Simulation summary

| Crystal | Case | Method | Remark | Result |
|---|---|---|---|---|
| 4H-SiC | Ni dopant on a Si site, hexagonal Si site, spin moment 3 μB in charge state -1 and 2 μB in charge state -2 | DD-r²SCAN | such barriers missed their lab check, and real ones can be far lower | classical e⁻ capture barrier (CCD curve crossing, q_initial = -1) 0.49 eV; Marcus activation energy for electron capture by the defect in charge state -1 0.49 eV |
| wurtzite GaN | Ge dopant on a N site, net magnetization 1 μB (q = 0), 0 μB (q = -1) | hybrid DFT (HSE06) | from an extrapolated curve; such barriers missed their lab check, and real ones can be far lower | classical barrier for hole capture at charge state -1 (configuration-coordinate diagram) 0.97 eV |